Calculated properties

Within HSE06@PBE, a two-dimensional structure of SnO2 is found to have a calculated bandgap of 4.34 eV.

Cs2AgBr7 (I4/mmm) (on the lattice of Rb2AgBr7) was studied in LAK, where its calculated bandgap equals 0.67 eV.

orthorhombic SrCa2MoN4 (Pmn2_1) (at 2 GPa) was studied in DFT-r2SCAN, where its calculated bandgap equals 3.03 eV.

Within PET-OMat-S (machine-learned potential), monoclinic Zr2Nb2B3 (C2/m) is found to have a bulk modulus of 155 GPa.

WV3S2Se6 (P3m1) (on the lattice of WMo3S2Se6) was studied in PBEsol+DMFT, where its maximum long-time d-shell magnetic moment in the paramagnetic phase equals 0.566 Bohr magnetons, its instantaneous d-shell moment (maximum over sites) equals 1.863 Bohr magnetons and its quasiparticle mass enhancement factor m*/mb equals 1.561.

Within MACE-MPA-0 (machine-learned potential), orthorhombic NbIr2Fe (Cmcm) (remark: without LO-TO splitting) is found to have a top zone-centre optical mode of 215 1/cm.

BaCo2Ge (P63/mmc) (at 1.5 GPa) was studied in DFT-PBEsol, where its calculated bandgap equals 0.00 eV.

Within G0W0+BSE, tetragonal HfSi5N8 (I-4) (+1% biaxial strain in the (001) plane) is found to have a lowest direct exciton binding energy of 0.450 eV and a RI at 589 nm (incl. excitons) of 2.292.

Within DFT-HSE06, tetragonal Co3Mo2Al (P4/mmm) is found to have a second-order elastic constant C33 of 426.8 GPa, a second-order elastic constant C44 of 183.9 GPa, a Poisson's ratio (Hill) of 0.245, a polycrystalline longitudinal sound velocity of 7.218 km/s, a vt (polycrystal) of 4.194 km/s and a θD^el of 605.5 K.

trigonal Mg5ZnSe3Te3 (P3m1) (-0.75% biaxial strain in the (11-20) plane) was studied in DFT-PBEsol, where its atomic volume equals 28.6 Å³ per atom.

Within MEAM (force field), MoPd8 (I4/mmm) (+1.5% biaxial strain in the (001) plane, other dimensions held) is found to have a total energy per atom referenced to zero strain of 8.519 meV per atom and a mean biaxial stress (tension positive) of 5.909 GPa.

Within DFT-r2SCAN, In2PAs (P-3m1) is found to have a theoretical density of 6.279 g/cm^3, a ⟨dNN⟩ of 2.787 angstrom, a cell length a of 3.925 angstrom, a lattice parameter c of 26.60 angstrom and an average distance from the In site to its first coordination shell of 2.889 angstrom.